First-principles data

compound	space group	system	theory	remark	result
a-SiO2 at a surface coverage of 4.1 OH/nm²	-	reaction O-H* + O-SnI3* → (O)2SnI2* + HI (later ligand exchange; following O-H* + SnI4 → O-SnI3* + HI; the grafted Sn is bonded to one O of the surface), calculated in a cell of 1.45 square nanometers	RPBE//r2SCAN+rVV10	r2SCAN+rVV10 missed its lab check on barriers; one patch of a glass that a learned potential made	activation barrier 1.56 eV; reverse barrier (from the adsorbed products) 0.27 eV
amorphous 3:2:1 indium-gallium-zinc oxide	-	O atom (bonded to 3 In and 1 Ga; 2.79 Å from the defect) at an O vacancy holding two H (charge +2; as one H on metal and a hydroxyl; the missing O was bonded to 2 In and 1 Ga; nearest metals In at 2.0 Å, In at 2.1 Å, Ga at 2.8 Å, Ga at 3.0 Å and Ga at 3.4 Å)	LAK on r2SCAN geometries	such values missed their lab check; a learned potential made the glass	quadrupole coupling C_Q of ¹⁷O -1.48 MHz
elemental silicon	Fd-3m	cleavage along a (111) plane doped with As at Si sites, arsenic sheet concentration 7.8/nm², equivalent to 1 in each primitive planar cell, neutral supercell, split at an interlayer distance of 2.36 Å	HSE06 on r2SCAN geometries	not checked against measurements; the guests' form in the crystal is probably only metastable	change in the relaxed work of separation per As atom (its segregation energy from the crystal to the new surface, negative if it embrittles) -2.18 eV; relative change in the relaxed work of separation (from the pure crystal's) -85.1 %; relaxed work of separation (both faces together) 0.476 J/m²
single H trapped at an O vacancy in amorphous In–W–O with an In:W cation ratio of 14:1	-	site average	HSE06 (relaxed in HSE06)	a learned potential made the glass; not checked against measurements; only 6 of 12 sites gave a value	reaction energy per H of filling the vacancy from H2 gas (negative if favourable) (charge +2 when empty and +1 when filled, Fermi level at the conduction band minimum) 0.29 eV
InSb (F-43m) with Si replacing 3.12% of the In atoms (4.5×10²⁰ cm⁻³)	-	neutral dopants in a periodic supercell, lattice constants fixed at the undoped r2SCAN+rVV10 values, without SOC	r2SCAN meta-GGA	not checked against measurements	number of free electrons per dopant 1
Mg3CdTe4	P-43m	Pb on Mg's site, an ordered alloy	r2SCAN+rVV10 with HSE06 band edges	a further charge may be stable; a charge may not be stable	highest stable charge 2 e
gaseous SeMe(SMe)	-	name: (methanethiolato)(methyl)selenium	binary-encounter-Bethe (BEB) theory on G0W0 levels//ωB97X-D3(BJ)	this method missed its lab check	peak total electron-impact ionization cross section 15.1 Å²
V_O+N near the interface of the La-doped HfO2/SiO2 stack on Si(001)	-	at 0.2 Å from interface 2 into a-HfO2 (first SiO2/a-HfO2 interface)	TASK	one site in one model; one charge is only metastable; the same calculation in HSE06 missed its lab check	transition level above valence band of Si (+1/0) -1.99 eV; transition level above valence band of Si (0/-1) -0.75 eV
gaseous AlC12H26NO3 in the saturated vapor over solid Al2(C11H23NO3)2(Me)2 (C11H23NO3 has SMILES COCCN(CC(C)(C)[O-])CC(C)(C)[O-])	-	molecular solid, P-1, 1 f.u. per primitive cell	rev-vdW-DF2	this method missed its lab check on differences between like compounds; melting and decomposition are ignored; this method overstates metal-organics' vapor pressures, on average over tenfold; this functional's sublimation energies depend on the pseudopotentials	mole fraction (at the temperature where the vapor pressure is 1 Torr) 0.026
reaction Ru(dmbd)(CO)3* + O* → Ru(CH3C(CH)C(CH2)CH3)(CO)3* + OH* on Ru(10-15) precovered with 5.9 O per nm²	-	1.69 nm² cell, dmbd: 2,3-dimethylbutadiene	r2SCAN+rVV10//rev-vdW-DF2	the same calculation in rev-vdW-DF2 missed its lab check on clean surfaces' barriers; the layer rearranges into a higher form than its reference, and a lower one may exist; the search may have missed a lower arrangement of the layer; only an estimate, as no saddle converged	activation barrier from the separately adsorbed reactants 1.85 eV
heavily Lu-doped In2O3 (Ia-3) with 1.56% substitution on the In sublattice (4.8×10²⁰ cm⁻³)	-	q = 0 dopants repeated periodically, site bonded to 6 O, r2SCAN lattice constants of the undoped host, site point group 2	r2SCAN meta-GGA	not checked against measurements; another form is close in energy, and other methods may prefer it	mean nearest-neighbor distance of Lu 2.202 Å; shortest nearest-neighbor distance of Lu 2.153 Å; longest nearest-neighbor distance of Lu 2.254 Å; displacement of Lu from the lattice site 0.00 Å; mean nearest-neighbor distance of the replaced atom in the undoped host 2.189 Å; mean linear lattice strain if the cell were freed 0.022 %
an O vacancy with added H near the interface of amorphous Al2O3 on amorphous SiO2	-	2.6 Å into the amorphous Al2O3 from interface 1	HSE06 hybrid DFT	one site in one model; a metastable level; the glass itself may hold the carrier; includes a wider rearrangement of the stack; this method missed its lab check	transition level above valence band of amorphous Al2O3 (+1/0) 5.05 eV